First-principles data

At the r2SCAN+rVV10 level, Ni_6 on bare wz-ZnO(10-10) (lowest-energy structure found, unreacted with the surface) (remark: this method missed its lab check; rests on an intact structure that is metastable against reacting with the surface) shows a fragmentation energy into adsorbed clusters of 3 and 3 atoms of 1.35 eV.